DFT results

## CO adsorbed on H-terminated Si(110), with one H on each top Si atom, coverage 0.80 per nm², intact
r2SCAN+rVV10 results
deformation energy of the surface: 0.00 eV
deformation energy of the adsorbate: 0.00 eV
interaction energy of the deformed adsorbate and surface: -0.09 eV
nonlocal dispersion term of the adsorption energy: -0.07 eV
zero-point energy change on adsorption: 0.01 eV
highest harmonic wavenumber of the adsorbate: 2190 cm-1

## RbTe2O6 in Fd-3m, r2SCAN structure
r2SCAN with spin–orbit coupling results
remark: its Fermi surface is small, so slight doping could change this greatly
product ρλ of resistivity and mean free path (constant mean free path): 153 ×10⁻¹⁶ Ω m²

## amorphous Al2O3 surface with an OH density of 7.2 nm⁻², reaction [C6H13S]* + MoCl5 → Cl* + [C6H13S]MoCl4 at a full inhibitor layer of hexanethiol (bound by HexSH + OH* → C6H13S* + H2O; 4.5 per nm²), less one molecule per cell,, 1.11 nm² cell, gas at 10 Pa
transition-state theory on optB88-vdW//r2SCAN+rVV10 results
remark: not checked against measurements; a higher saddle may lie on the way; from a constrained structure, not a true saddle; one patch of a glass that a learned potential made; the products lie above the transition state; the slab has a lower form; the top may be a constrained point on the way into the layer; with estimated vibrations
Arrhenius activation energy of the reaction from the adsorbed state (400 °C): 0.16 eV
log10 of the rate constant of the reaction from the adsorbed state in s⁻¹ (400 °C): 9.2
log10 of the reaction probability per collision (400 °C): -0.7

## amorphous SiO2 sandwiched between Mo(110) electrodes with 1.8 additional O atoms/nm², O atom (bonded to 1 Si at 1.64 Å and 2 Mo at 2.15 to 2.16 Å; 1.6 Å into the amorphous SiO2 from the electrode's outer plane) in a stack
LAK ΔSCF on r2SCAN geometries results
remark: atoms' shifts narrowly missed their lab check; one small model of the interface; the stack has a lower, rebuilt form; the shift's zero is unsure by a few tenths of an eV
core-level O 1s binding-energy shift (relative to the mean line 3 to 5.5 Å from the metal in the amorphous SiO2): -1.37 eV

## CH2CHCH2-covered Al/Co-terminated CoAl(110), 0.91 nm² cell
rev-vdW-DF2 results
remark: lies above a mixture of thinner and denser layers in rev-vdW-DF2
work function (5.5 per nm²): 3.72 eV
mean Bader charge per adsorbate (5.5 per nm²): -0.65 e

## amorphous In-Ga-O with In:Ga = 1:1, In atom (neighbours O at 2.08, 2.08, 2.10, 2.10 and 2.19 Å; nearest metal Ga at 2.93 Å; 4.74 Å from the defect) at an O vacancy (charge +1; the missing O was bonded to 1 In and 2 Ga; nearest metals Ga at 1.7 Å, In at 1.9 Å, Ga at 2.6 Å, Ga at 3.3 Å and In at 3.4 Å)
r2SCAN results
remark: not checked against measurements; a learned potential made the glass; this method's Ga and In couplings were 30 to 70% too small in two measured radicals; the isotropic part lacks core polarization; this form is never the stable one in HSE06
isotropic ¹¹⁵In hyperfine coupling: 46.0 MHz
principal ¹¹⁵In hyperfine value (smallest in size): 43.2 MHz
principal ¹¹⁵In hyperfine value (middle in size): 43.5 MHz
principal ¹¹⁵In hyperfine value (largest in size): 51.2 MHz

## a single Ru adatom on Cu(100) under 3% of biaxial tension
PBEsol results
remark: not checked against measurements; the adatom is metastable, as it's lower once it enters or rearranges the surface
hopping diffusion barrier in the easiest direction: 1.000 eV
barrier for exchange with a surface atom: 0.409 eV

## amorphous InGaZnO4 with a low mass density of 4.75 g cm⁻³, O atom (bonded to 1 In, 2 Ga and 1 Zn at 1.88 to 2.61 Å), defect-free, quenched sample 4
HSE06 on r2SCAN geometries results
remark: such values missed their lab check; a learned potential made the glass
quadrupole coupling C_Q of ¹⁷O: 2.70 MHz

## tetragonal (P42/nmc) HfO2 with Ba on 3.12% of the cation sites and compensating vacancies on 1.56% of the O sites, clamped to the polar phase's (111) plane at -1% biaxial strain, in its own lowest orientation, one quasi-random Hf31BaO63 cell
LDA results
remark: the same calculation in r2SCAN+rVV10 missed its lab check; the tetragonal cell is distorted, and is tetragonal only on average
mean static permittivity (at fixed strain): 29.8
static permittivity normal to the film (at fixed strain, with its fourfold axis at about 55° to the film's normal): 32.2
lowest principal static permittivity (at fixed strain): 25.8
middle principal static permittivity (at fixed strain): 29.9
highest principal static permittivity (at fixed strain): 33.7

## reaction HCl* → Cl* + H* on Si-terminated tetragonal MoSi2(112) precovered with 8.1 Cl per nm², 1.24 nm² cell
optB88-vdW//rev-vdW-DF2 results
remark: the same calculation in rev-vdW-DF2 missed its lab check on clean surfaces' barriers; the surface itself rearranges; the layer rearranges into a lower form than its reference; the layer has a lower arrangement that the search missed; counts from the reactant's rearranged layer; the top may be too high, as its layer is in a higher form than the reactant's; may include a further rebuilding of the surface
activation barrier from the adsorbed reactant: 1.03 eV

## a-SiO2/a-InGaZnO4 interface with a nearby oxygen vacancy, 0.1 Å into the amorphous SiO2 from interface 2, at a site bonded to 2 In + 1 Si
r2SCAN results
remark: one site in one model; a metastable level in HSE06; the same calculation in HSE06 missed its lab check
transition level above valence band of amorphous InGaZnO4 (+1/0): 0.47 eV

## InGaZnO4 (R3m) with Zr on 6.25% of the Zn sites (7.7×10²⁰ cm⁻³), crystal with Ga and Zn in separate layers, periodic array of neutral dopants, at the undoped r2SCAN lattice, no spin-orbit coupling
TASK on r2SCAN geometries results
remark: not checked against measurements
dopant scattering potential for electrons (rms matrix element times cell volume, between states 0.60 Å⁻¹ apart and 1.09 eV from the band edge): 16 eV Å³

## dissociative electron ionisation of an isolated WO2S molecule giving neutral WOS, O⁺ and 2 outgoing electrons
CCSD(T)//ωB97X-D3(BJ) results
remark: not checked against measurements; a ground state's spin is unsure
thermochemical threshold energy at 0 K: 19.92 eV

## titanium monosilicide (TiSi) in Pnma, F_i, under 1 bar each of HF and H2, if no compound forms
r2SCAN results
remark: not checked against measurements
log10 of the solubility in F atoms per host atom (100 °C): -34.9
log10 of the solubility in F atoms per host atom (400 °C): -21.6
log10 of the solubility in F atoms per host atom (800 °C): -15.3

## gaseous SnFI2, name: fluorodiiodotin
ωB97X-D3(BJ) results
zero-point energy: 0.083 eV

## 6-cation-layer free-standing (10-10) slab of hexagonal wurtzite AlN (P63mc), 2×1 cell, with 3 HF taken up on each face per 31 Å² cell
r2SCAN on r2SCAN+rVV10 geometries results
remark: not checked against measurements; some molecules are loosely bound and turn easily; sensitive to the arrangement of H
magnitude of the difference between its faces' vacuum levels: 0.00 eV